Nb2CSSe, neutral Se vacancy in a sheet, 35-atom cell, from the pure elements
functional: r²SCAN+rVV10+SOC
defect formation enthalpy ΔHf: 1.77 eV

MgO6Si2Sn [R3], isolated sheet, layer count 1
functional: PBEsol+D3(BJ)
remark: doubtful
E_vac − E_CBM: 0.88 eV

CsCuS [Cmcm], neutral S-on-Cu antisite, 36-atom cell
functional: DFT (LDA)
theoretical energy gap between occupied and unoccupied states: 0.000 eV

roquesite (copper indium sulfide)
functional: DFT-r2SCAN
theoretical electronic band gap: 0.36 eV
observed: band gap 1.53 eV (chalcopyrite)

As2CuSe [P3m1]
functional: MACE-MPA-0 (machine-learned potential)
remark: doubtful: it includes the strain energy of another functional's geometry
E_form: -0.02 eV/atom

InAl5N5As [P3m1]
functional: DFT-r2SCAN
mean density of states in a window of roughly ±0.4 eV centred on EF: 0.088 states/eV per atom

2H-TaSe2 [P63/mmc], Zr substituting for Ta, 12.5% Zr
functional: r²SCAN+rVV10
remark: doubtful: the cells may differ in a second way, such as a distortion that only some of them made, so their differences needn't come from the stated change
mean density of states in a window of roughly ±0.4 eV centred on EF: 0.514 states/eV per atom

ordered Sn0.5Si1.5GeC [Pm], neutral vacancy on the Si sublattice (site 3 of 6), 32-site supercell
functional: GFN1-xTB (tight binding)
mean density of states in a window of roughly ±0.4 eV centred on EF: 0.212 states/eV per atom